Calculated properties

a free-standing (001) film of 6 cation layers cut from polar orthorhombic (Pca21) HfO2 (polar axis c, with 1 H2O taken up on each face per 26 Å² cell, faces named by its polarization as cut) was studied in r2SCAN+rVV10 (remark: not checked against measurements; the film left that phase as it relaxed, and what it became depends on the search), where its average bond length of 2-fold coordinated O at the negative polar surface equals 1.96 Å, its average net Bader charge of O with 2 cation neighbors at the P− surface equals -1.22 e, its average bond length of 4-fold coordinated O at the negative polar surface equals 2.19 Å, its average net Bader charge of O with 4 cation neighbors at the P− surface equals -1.36 e, its mean M–(μ_1-OH) distance on the P− side equals 2.03 Å and its mean Bader charge on OH bonded to 1 cation at the negative polar face equals -0.66 e. a free-standing ZrO$_2$ slab (parent phase: tetragonal P42/nmc, orientation: (001), cation layers: 6) (Miller indices referred to a 3.6 × 3.6 × 5.2 Å cell, 1 H$_2$O adsorbed per 26 Å² surface cell on each side) was studied in r2SCAN+rVV10 (remark: not checked against measurements; the film left that phase as it relaxed, and what it became depends on the search), where its average bond length of 2-fold coordinated surface O equals 2.00 Å, its mean QTAIM charge of surface O with 2 nearest-neighbour cations equals -1.24 e, its average bond length of 3-fold coordinated surface O equals 2.15 Å, its mean QTAIM charge of surface O with 3 nearest-neighbour cations equals -1.36 e, its mean bond distance from surface OH to its 2 neighbouring cations equals 2.17 Å and its mean Bader charge q$_B$ of surface OH species shared by 2 metal centres equals -0.68 e. Within r2SCAN+rVV10, a freestanding Hf$_{0.5}$Zr$_{0.5}$O$_2$ membrane with (111) faces and 5 cation layers, derived from the polar oIII polymorph (Pca2_1) (polar axis c, Hf and Zr in alternate planes, in-plane lattice relaxed, with areas as cut, bare) (remark: not checked against measurements) is found to have an average bond length of 2-fold coordinated O at the negative polar surface of 1.99 Å, an average net Bader charge of O with 2 cation neighbors at the P− surface of -1.25 e, an average bond length of 3-fold coordinated O at the negative polar surface of 2.13 Å, an average net Bader charge of O with 3 cation neighbors at the P− surface of -1.33 e, an average bond length of 4-fold coordinated O at the negative polar surface of 2.19 Å and an average net Bader charge of O with 4 cation neighbors at the P− surface of -1.34 e.